First-principles data

crystal & space group & case & method & result \\
\hline
RbIrS$_{2}$ & R3m, no. 160 & on the lattice of CsIrS2 & r2SCAN & lowest ω$_{opt}$(Γ) (< 0 if imaginary) 64.30 1/cm \\
Mg$_{5}$Au & P4/mmm, no. 123 & - & HSE06 & lowest ω$_{opt}$(Γ) (< 0 if imaginary) 74.58 1/cm \\
Cd$_{3}$In$_{2}$GaP$_{3}$Se$_{3}$ & Cm, no. 8 & +1.6% biaxial strain in the (010) plane, other dimensions held & r2SCAN & lowest ω$_{opt}$(Γ) (< 0 if imaginary) 48.17 1/cm \\
RuPd$_{5}$ & P$\bar{6}$2m, no. 189 & - & SevenNet-l3i5 (machine-learned potential) & lowest ω$_{opt}$(Γ) (< 0 if imaginary) 92.69 1/cm \\
CsRbTe & P4/nmm, no. 129 & -3% biaxial strain in the (001) plane & PBEsol & lowest ω$_{opt}$(Γ) (< 0 if imaginary) 40.34 1/cm; average electronic part of the relative permittivity 3.647; n$_{avg}$ (long-wavelength limit, mean over directions) 1.910; optical birefringence (extraordinary minus ordinary) 0.020 \\
TlSbF$_{6}$ & R$\bar{3}$m, no. 166 & - & PBEsol & lowest ω$_{opt}$(Γ) (< 0 if imaginary) -31.08 1/cm; average electronic part of the relative permittivity 2.463; n$_{avg}$ (long-wavelength limit, mean over directions) 1.569; optical birefringence (extraordinary minus ordinary) 0.027 \\
Sr4BiTe2Br & I4/mmm & - & PBEsol+D3 & lowest ω$_{opt}$(Γ) (< 0 if imaginary) 41.02 1/cm \\
CaMg$_{2}$P$_{2}$ & P$\bar{3}$m1, no. 164 & -3.6% uniaxial strain along [0001] & PET-OMat-S (machine-learned potential) & lowest ω$_{opt}$(Γ) (< 0 if imaginary) 163.4 1/cm; mean phonon thermal conductivity κ$_{ph}$ at a temperature of 300 K 7.582 W/(m·K); κ$_{L}$ (⊥ c, 300 K) 7.591 W/(m·K); c-axis κ$_{lat}$ at 300 K 7.564 W/(m·K); isotopically pure lattice thermal conductivity κ$_{pure}$ at 300 K, averaged over x, y and z 7.743 W/(m·K) \\